Simulation summary

A Si dopant on an Al site in Al₂GaB₃N₃P₃ [P6̄2m, No. 189] (sublattice concentration 1/6) was studied in PET-OMat-S+D3(BJ) (machine-learned potential), where its substitution energy E_sub equals -0.4 eV.